DFT results

monoclinic BiGa₂InS₆ [#15] by r²SCAN => isochoric specific heat at 298 K 0.348 J/(g K)
chalcopyrite AlAs₂In [#122] by r2SCAN+rVV10 => isochoric specific heat at 298 K 0.313 J/(g K)
hexagonal rubidium calcium carbonate fluoride [#189] by r²SCAN => isochoric specific heat at 298 K 0.621 J/(g K)
orthorhombic BaLaNO [#29] by r²SCAN => isochoric specific heat at 298 K 0.293 J/(g K)
orthorhombic CrLaS₃ [#62] by r²SCAN => isochoric specific heat at 298 K 0.394 J/(g K)
monoclinic AsP₃Sn₂Zn₂ [#5] by r²SCAN => isochoric specific heat at 298 K 0.338 J/(g K)
tetragonal BaCa₄Co₂N₄ [#130] by r²SCAN => isochoric specific heat at 298 K 0.494 J/(g K)
triclinic BaO₉Si₃Sr₂ [#2] by r²SCAN => isochoric specific heat at 298 K 0.483 J/(g K)
Cs2MnTiSe4 [Fddd] by r2SCAN+rVV10 => isochoric specific heat at 298 K 0.277 J/(g K)
tetragonal GeHf₂O₈Zr [#121] by r²SCAN => isochoric specific heat at 298 K 0.339 J/(g K)
C2H4O2N2 [P21/c] by r2SCAN+rVV10 => isochoric specific heat at 298 K 1.13 J/(g K)
CaCrF6 [R-3] by r2SCAN+U => isochoric specific heat at 298 K 0.797 J/(g K)